compound	case	method	remark	isotropic ⁶⁹Ga hyperfine coupling a [MHz]	axial ⁶⁹Ga hyperfine coupling b (A∥ = a + 2b) [MHz]
GaN	Pt replacing Ga (Pt_{Ga}), charge -1, spin 1, about C3v symmetry, nucleus: Ga with 4 N at 1.91 to 1.97 Å, 3.18 Å from the atom with the most spin, mean of 6 alike	r2SCAN on HSE06 geometries	the isotropic part lacks core polarization; in a test radical the isotropic part was over 25% off the all-electron value	-15.1	0.94
beta-Ga2O3	C interstitial (C_{i}), charge +1, spin 1/2, about C1 symmetry, nucleus: Ga with 6 O at 1.92 to 2.14 Å, 4.58 Å from the atom with the most spin	r2SCAN on HSE06 geometries	this charge is never the stable one; the isotropic part lacks core polarization; in a test radical the isotropic part was over 25% off the all-electron value	62.5	1.90